Computed values

r2SCAN+rVV10 gives MnSnS3 in Pnma, #62 an elastic constant (C44) of 17.4 GPa, an elastic constant (C55) of 23.8 GPa and an elastic constant (C66) of 40.7 GPa.